transition-state theory on ωB97M-V//r²SCAN+rVV10 gives the reaction RuO4 → RuO4 (which only trades O with the surface, and is left with no bond to it) on amorphous SiO2 with 4.1 Si-CH3 per nm² (1.45 nm² cell, gas at 10 Pa) (remark: r2SCAN+rVV10 missed its lab check on sticking probabilities; a lower path may exist; a lower, reacted state exists; its electronic state is in doubt; may include the release of crowding strain; one patch of a glass that a learned potential made; the saddle may be that of another motion; the slab may have a lower form; with estimated vibrations) a log10 of the rate constant from the adsorbed state in s⁻¹ at 250 °C of -13.5.